Computed values

## KBiSn2O6 (R3)
HSE06 hybrid DFT results
ρ: 7.155 g cm⁻³
mean nearest-neighbor separation: 2.129 Å
a: 5.733 Å
lattice parameter c: 14.22 Å
mean distance between the Sn site and its first-shell neighbors: 2.056 Å

## tetragonal AgNi3Al4 (P4/mmm, no. 123)
SevenNet-0 (machine-learned potential) results
C44: 57.38 GPa
Poisson's ratio from the Hill-averaged bulk and shear moduli: 0.388
aggregate compressional wave velocity V_P: 5.526 km s⁻¹
speed of sound (shear waves, polycrystal): 2.361 km s⁻¹
Θ_D (elastic): 336.8 K

## monoclinic LuInSc2Tl4Se8 (C2/m, no. 12)
DFT (PBEsol) results
cell volume per atom: 26 Å³ per atom

## tetragonal Cs2USe4 (I4/mmm, no. 139)
HSE06 hybrid DFT results
effective mass of electrons: 0.89 mₑ